First-principles data

Compound	Symmetry	System	Functional	CBM depth below vacuum [eV]
monoclinic Hf2ZrSnS8	Pm	two-dimensional structure, number of layers: 2	TM	5.6
CaCl2	P42/mnm	(101) surface, 10.4 Å film	DFT (PBEsol)	2.1
Zn3SSeTe	Imm2	(100) surface, 6.1 Å film	DFT (PBEsol)	3.8
trigonal NaLi2LaP2(11-20)	P-3m1	thickness t = 10.7 Å	optB86b-vdW	2.9
monoclinic Sr6SeTe5(010)	C2/m	thickness t = 20.8 Å	HSE12s	2.6
orthorhombic Cd2Zn3S3Se2(100)	Imm2	thickness t = 4.0 Å	DFT (PBEsol)	3.6
Ba2AuP	R3m	(11-20) surface, 4.6 Å film	DFT-LDA	2.1
tetragonal Ag2AlBO4(100)	I-4	thickness t = 12.0 Å	HSE12s	3.9